{"formula": "AgYSe2", "sg": "P-421m", "xc": "rev-vdW-DF2", "remark": "doubtful: it includes the strain energy of another functional's geometry", "formation energy [eV/atom]": -1.25}
{"formula": "CdYCsCl6", "sg": "P312", "xc": "PET-OMAD-S+D3(BJ) (machine-learned potential)", "formation energy [eV/atom]": -1.96}
{"formula": "Ag2RaCl6", "sg": "Immm", "xc": "HSE06", "remark": "doubtful: it relaxed to a cell whose proportions differ from the given one's by over 8%", "formation energy [eV/atom]": -1.11}
{"formula": "Sn2PbSi", "sg": "I-42d", "xc": "r2SCAN", "formation energy [eV/atom]": 0.16}
{"formula": "InAl2Co6Zr3", "sg": "Immm", "xc": "LDA", "remark": "doubtful: it includes the strain energy of another functional's geometry", "formation energy [eV/atom]": -0.48}
{"formula": "Rb2SnCl6", "sg": "P-3m1", "xc": "r2SCAN", "formation energy [eV/atom]": -1.73, "observed": "Rb2SnCl6 (Fm-3m): formation enthalpy = -1529 kJ/mol (single crystal, 298 K)"}
{"formula": "Pd2LaMgGe2", "sg": "P-3m1", "xc": "TM", "remark": "doubtful: it includes the strain energy of another functional's geometry", "formation energy [eV/atom]": -0.81}
{"formula": "SrPdCd", "sg": "P-6m2", "xc": "SevenNet-l3i5 (machine-learned potential)", "formation energy [eV/atom]": -0.53}
{"formula": "AlPtIrMn", "sg": "F-43m", "xc": "WC", "formation energy [eV/atom]": -0.57}
{"formula": "Sn2HfSc3N2", "sg": "P3m1", "xc": "BEEF-vdW", "formation energy [eV/atom]": -1.19}
{"formula": "TiAg4GeS6", "sg": "P1", "xc": "r2SCAN+SOC", "formation energy [eV/atom]": -0.56}
{"formula": "YScGa", "sg": "P4/nmm", "xc": "vdW-DF-cx", "formation energy [eV/atom]": -0.49}